1. intermetallic MgHfZrPd (P4mm): mBEEF computed energy gap 0.00 eV